Simulation summary

r2SCAN+rVV10 gives cesium silver calcium bromide (Cs2Ag2CaBr6) [C2/m] a hole mass (along b) of 0.72 m_e, a hole mass (at 18° from a) of 1.3 m_e and a hole mass (at 18° from the normal to the ab plane) of 7.5 m_e.